Calculated properties

- S substituting for Si at the coincidence interface of Pnma NiSi(010) with Ta-terminated WC-type TaN(0001), interfacial solute density of one atom per 1.42 nm², 5:19 surface cells in coincidence at 7.4°, TaN side strained by 3.5% and -3%: r2SCAN meta-GGA (remark: not checked against measurements; an idealized interface, with no sites tried inside the TaN; the fracture surfaces are metastable; the host has moments that may be an artifact; the conductor would break within itself first) substitutional-solute segregation energy to the NiSi fracture surface from bulk NiSi (negative for favorable segregation) -2.69 eV
- amorphous Si3N4 with 4.3 NH2 and 4.3 NH per nm², MoCl5 adsorbed on a full inhibitor layer of butanoic acid (bound by nPrCOOH + NH2* → C4H7O2* + NH3; 4.3 per nm²), 1.16 nm² cell: transition-state theory on optB88-vdW//r2SCAN+rVV10 (remark: not checked against measurements; its electronic state is in doubt; one patch of a glass that a learned potential made; the slab has a lower form; with estimated vibrations) Arrhenius E_des for intact molecular desorption at 400 °C 0.70 eV, log10 k_des (k_des in s⁻¹) for desorption of the intact molecule at 250 °C 9.8, log10 k_des (k_des in s⁻¹) for desorption of the intact molecule at 400 °C 11.3, log10 k_des (k_des in s⁻¹) for desorption of the intact molecule at 550 °C 12.3
- Ti(NH)F(a) → Ti(NH)(a) + F(a) on TiN(100)-N/Ti: harmonic transition-state theory on rev-vdW-DF2 (remark: this method missed its lab check on barriers) lg(k_fwd/s⁻¹) at 200 °C -8.8, lg(k_fwd/s⁻¹) at 300 °C -5.0, lg(k_fwd/s⁻¹) at 400 °C -2.3, log10 of the site-normalized backward rate constant in s⁻¹ at unit coverages, 300 °C 6.6
- gas-phase oxidative addition Rh(C2H4)2(acac) + H2O → RhH(C2H4)2(acac)(OH), acac: acetylacetonate: transition-state theory with Eckart tunneling on PBE0-D3(BJ)//ωB97X-D3(BJ) (remark: the same calculation in ωB97M-V missed its lab check on rates; may be far slower at low pressure) log10 k at 100 °C (high-pressure limit, k in cm³ molecule⁻¹ s⁻¹) -35.2, log10 k at 200 °C (high-pressure limit, k in cm³ molecule⁻¹ s⁻¹) -30.6, log10 k at 300 °C (high-pressure limit, k in cm³ molecule⁻¹ s⁻¹) -27.6, log10 k at 400 °C (high-pressure limit, k in cm³ molecule⁻¹ s⁻¹) -25.4
- AuAl₂ (Fm3̄m, cubic), off-center O on the Au site: r2SCAN + defect scattering theory (remark: not checked against measurements; spin-orbit coupling would change it) Δρ0/c in the dilute limit 15.2 μΩ cm per at.%
- Ge (Fd-3m) doped with 1.56 at.% substitutional In (6.8×10²⁰ cm⁻³), periodically repeated neutral dopants, lattice constants fixed at the undoped r2SCAN values, no SOC, L-point conduction band edge: HSE06 on r2SCAN geometries (remark: not checked against measurements) Fermi energy measured down from the top of the valence band in the dopant-free host with as many holes and a uniform neutralizing background 0.326 eV
- amorphous oxide with a metal composition of In:Ga:Zn = 4:2:3, In atom (bonded to 4 O and 1 H; to 5 O without the defect; 2.05 Å from the defect) at an O vacancy holding one H (charge +1; as H on metal; the missing O was bonded to 2 In and 2 Zn; nearest metals Zn at 1.8 Å, Zn at 1.9 Å, In at 2.0 Å, In at 2.6 Å and In at 3.7 Å): HSE06 on r2SCAN geometries (remark: such values missed their lab check, which had only other elements; a learned potential made the glass; the sign means little, as η is near 1) C_Q(¹¹⁵In) -356 MHz
- Ga₂O₃ in the amorphous phase, 72 Ga atoms, melt-quench model no. 2, without defects: r2SCAN with semicore states (remark: such values missed their lab check; a learned potential made the glass) all-site mean magnitude of C_Q (eQV_zz/h) for ⁷¹Ga 17.4 MHz, average magnitude of C_Q(⁷¹Ga) for the 32 Ga atoms bonded to 4 O 19.7 MHz, average magnitude of C_Q(⁷¹Ga) for the 35 Ga atoms bonded to 5 O 15.8 MHz, average magnitude of C_Q(⁷¹Ga) for the 5 Ga atoms bonded to 6 O 14.8 MHz